Simulation summary

With r2SCAN on HSE06 geometries, we obtain for a magnesium substitutional on zirconium neighboring a carbon substitutional on oxygen (Mg_Zr–C_O) in monoclinic zirconium dioxide (charge 0, spin 1, on the O site with 3 Zr at a mean 2.09 Å, about C1 symmetry, nucleus: Zr with 6 O at 2.04 to 2.32 Å and 1 C at 2.52 Å, 2.52 Å from the atom with the most spin) (remark: the isotropic part lacks core polarization; in a test radical the isotropic part was over 25% off the all-electron value) an anisotropic component (A∥ − A_iso)/2 of the ⁹¹Zr hyperfine tensor of -4.82 MHz.